When NF3 over Ru(0001) partly covered by a (2×2) O adlayer of one-quarter monolayer in hcp threefold hollows (molecular adsorbate, areal density 0.99 nm⁻²) is calculated with r2SCAN+rVV10 (remark: at best metastable, as a reacted form is lower in r2SCAN+rVV10), the closest bonding distance of adsorbate N to surface Ru is 2.19 angstrom and the largest F-N bond length change, adsorbed minus free molecule is 0.005 angstrom.